Computed values

rev-vdW-DF2 predicts that atomic N adsorbed on Rh(111) precovered with 1.9 acac per nm² (1.57 nm² cell, acac: acetylacetonate) (remark: this method missed its lab check on clean surfaces; the clean surface's cell may differ in width) has a change in adsorption energy relative to the clean surface (positive = weaker binding) of -0.01 eV.
RPBE//rev-vdW-DF2 gives BH2 adsorbed on Ir(211) with an F precoverage of 12.8 nm⁻² (periodic surface cell of 1.09 square nanometres) (remark: the same calculation in rev-vdW-DF2 missed its lab check on clean surfaces; a bond is so stretched that an adsorbate may be little more than its pieces; the layer rearranges into a higher form than its reference, and a lower one may exist; an adsorbed state may be short-lived) a change in adsorption energy relative to the clean surface (positive = weaker binding) of 1.05 eV.